DFT results

We ran PET-MAD-S 1.6 (machine-learned potential) on a neutral vacant niobium site in cubic perovskite BaNbO3 (40-atom supercell, elemental reference states) and found that its ΔE_f is 2.4 eV.

We ran DFT (LDA) on a neutral vacant yttrium site in a sheet of YCI (supercell of 24 atoms) and found that its density of electronic states g(E) within roughly 0.4 eV on either side of the Fermi level is 0.229 states/eV per atom.

We ran DFT (r2SCAN) on arsenic incorporated on the silicon sublattice (3-fold site) in WRuSi (P31m) (substitution level 1/9) and found that its length of lattice vector a is 6.160 Å, its lattice parameter c is 3.842 Å, its ⟨d_NN⟩ (dopant site, 3-fold coordination) is 2.350 Å and its relative change in mean atomic volume is 0.691 %.

When an isolated sheet of ordered Sn0.5Ge0.5S (Pmc2_1) (1L) is calculated with HSE06@PBE, the calculated E_gap is 2.1 eV.